formula, space group, method, theoretical band-gap energy [eV]
Pt2AgAu, R-3m, r²SCAN+rVV10, 0.00